Formula  Symmetry  System  Method  Remark  IP [eV]
Sr3Fe2O5  Cmmm  (110) surface, ending in half a plane of Sr over O, Sr and O, from the bulk band edges  r²SCAN+U  -  2.89
TiGe2O6  C2/c  (11-1) surface, ending in O over Ge, from the bulk band edges  HSE  -  9.40
BaCuF4  Cmc21  (010) surface, ending in F over F and Ba, from the bulk band edges  HSE  -  8.07
Cd$_{2}$Si$_{2}$AsP$_{3}$  C2  (001) slab, terminated by a half layer of As over Cd, from the bulk band edges  HSE  -  5.12
W$_{3}$MoSe$_{4}$S$_{4}$  P$\bar{6}$m2  (0001) slab, terminated by Se over Mo, from the bulk band edges  HSE  -  5.37
LiMnPO$_{4}$  Cmcm  (001) slab, terminated by a half layer of Mn over O, from the bulk band edges  r²SCAN+U  -  5.67
Ga$_{2}$S$_{3}$  Imm2  (010) slab, terminated by GaS over S, from the bulk band edges  r²SCAN  -  6.32
Ca$_{2}$Bi$_{2}$O$_{2}$S$_{3}$  C2/m  (20$\bar{1}$) slab, terminated by S over Bi, from the bulk band edges  r²SCAN  -  5.08
AlVMoO7  Pnma  (100) surface, ending in O over MoO2, from the bulk band edges  HSE  -  9.76
Na$_{3}$Ca$_{3}$InP$_{4}$  P6$_{3}$mc  (10$\bar{1}$0) slab, terminated by Ca over 2 Na, from the bulk band edges  HSE  -  2.76
MgAlON  Pca21  (110) surface, ending in MgO over AlN, from the bulk band edges  r²SCAN  -  5.11
La$_{3}$NiAlS$_{7}$  P6$_{3}$  (10$\bar{1}$0) slab, terminated by S over LaS, from the bulk band edges  r²SCAN  -  5.62
Fe2TiO5  Cmcm  (110) surface, ending in 2 O over O, from the bulk band edges  HSE  -  7.15
Ba3V2O3S4  P63  (10-11) surface, ending in BaS over S, from the bulk band edges  r²SCAN  -  4.18
Ba$_{3}$TiO$_{5}$  I4/mcm  (112) slab, terminated by a half layer of Ba over O, from the bulk band edges  r²SCAN  -  2.59
Ca$_{2}$Al$_{2}$SiO$_{7}$  P2$_{1}$  (10$\bar{1}$) slab, terminated by O over AlO, from the bulk band edges  HSE  -  7.73
Co(OH)$_{2}$  C2/m  (110) slab, terminated by OH over Co, from the bulk band edges  HSE  -  5.14
Zn$_{3}$(AsO$_{4}$)$_{2}$  P2$_{1}$/c  (011) slab, terminated by O (out of AsO) over Zn, O, As (out of AsO) and O, from the bulk band edges  r²SCAN  -  8.09
Na$_{2}$LiGaAs$_{2}$  Cmce  (110) slab, terminated by Na over As and Ga, from the bulk band edges  HSE  -  4.33
K$_{2}$HfF$_{6}$  Fm$\bar{3}$m  (111) slab, terminated by KF$_{3}$ over Hf, from the bulk band edges  HSE  -  9.94
Sr$_{3}$SnS$_{4}$  I4/mmm  (001) slab, terminated by SrSnS$_{2}$ over Sr$_{2}$S$_{2}$, from the bulk band edges  r²SCAN+rVV10  -  4.03
Nd$_{2}$Mn$_{3}$Sb$_{4}$S$_{12}$  P$\bar{1}$  (001) slab, terminated by Mn over S, from the bulk band edges  r²SCAN  4f levels left out  4.50
Sr$_{3}$Mg$_{2}$Cu$_{2}$Sb$_{4}$  P$\bar{3}$m1  (10$\bar{1}$1) slab, terminated by Cu over Sb, Sr, Mg and Sb, from the bulk band edges  HSE  -  3.56
Sr2CaMoO6  Pmmn  (100) surface, ending in half a plane of O over O, Sr2CaMoO2, O and 2 O, from the bulk band edges  HSE  -  6.66